First-principles data

Formula; Symmetry; Case; Functional; Remark; Result
orthorhombic MgZr2SnO6; Pmc21, No. 26; -; r²SCAN+rVV10; -; average volume per atom 12.7 Å3/atom
rhombohedral RbBaNiIrO6; R-3m, No. 166; -; r²SCAN+U; -; "maximum atomic magnetic moment μ_max 1.74 μB; volume magnetization μ_0M 0.00 T; energy advantage of parallel spin alignment over the best alternative arrangement -16 meV per magnetic atom"
monoclinic ZnAl2SnO6; Cm, No. 8; no spin; r²SCAN+rVV10; -; ΔH_f -2.57 eV/atom
Rb4MnCl6; R-3c; -; r²SCAN+U+rVV10; -; ΔH_f -2.10 eV/atom
MnIrGa; P63/mmc; -; DFT (r2SCAN); -; net magnetic moment μ 0.00 μB per atom
PtHfTeSe6; P3m1; -; DFT (r2SCAN); -; net magnetic moment μ 0.00 μB per atom
MnRuCu3As; P3m1; -; DFT (r2SCAN); -; ΔH_f -0.02 eV/atom
hexagonal MgHfS2; P63/mmc, No. 194; -; r²SCAN+rVV10; -; net magnetic moment μ 0.00 μB per atom
LaRuF7; P21/c; -; r²SCAN+rVV10; the magnetic order is undecided; "maximum atomic magnetic moment μ_max 1.05 μB; volume magnetization μ_0M 0.00 T; energy advantage of parallel spin alignment over the best alternative arrangement 0.0 meV per magnetic atom"
Ba3Sr4Gd3Lu3NiTe12; R3; -; DFT (r2SCAN); the magnetic order is undecided; "maximum atomic magnetic moment μ_max 7.07 μB; volume magnetization μ_0M 0.09 T; energy advantage of parallel spin alignment over the best alternative arrangement -16.2 meV per magnetic atom"
orthorhombic AlMo3N5; Cmc21, No. 36; -; DFT (r2SCAN); -; "D_calc 6.98 g/cm3; energy relative to competing phases 42 meV per atom; cohesive energy of the solid 5.69 eV/atom"
triclinic Ge3O5; P1, No. 1; -; DFT (r2SCAN); -; ΔH_f -1.59 eV/atom